DFT results

With DFT-PBEsol, we obtain for the band of the Zr-O stretch of OH bonded to Zr (the higher in wavenumber of 2 such; one mode per cell) at the reacting site before the step Zr-O-H* + Hf(NMe2)4 → Zr-O-Hf(NMe2)3* + HNMe2 (earlier: ZrCl4 binds at O-H and loses Cl as HCl, then H2O replaces the grafted group's Cl with OH, releasing HCl (three times)) on α-cristobalite SiO2(101) with 4.9 single silanols per nm² (1.6 nm² cell) (remark: not checked against measurements; less sure, as it couples to atoms that were held) an IR intensity per cell with the field normal to the surface of 77 km/mol.